Computed values

[r2SCAN ΔSCF on r2SCAN+rVV10 geometries] surface-fluorinated (-111)-oriented monoclinic HfO2 (fluorine areal density 18.3 nm⁻²), surface Hf atom (bonded to 4 F and 4 O; 2.2 Å below the adsorbate-free surface's top heavy atom) beside intact adsorbed W(CO)6, at a coverage of 0.76/nm² (remark: its lab check passed, but had no case like this; the surface is metastable, as it has a lower form; its calibration, in a metal, may not carry over; a bond of the surface opens; less sure, as electrons probably drifted into a level that the hole pulls down; less sure for a transition metal in a compound): Hf 4f7/2 BE (vs. E_vac of the adsorbate-free surface, one-point calibration to experiment) = 24.79 eV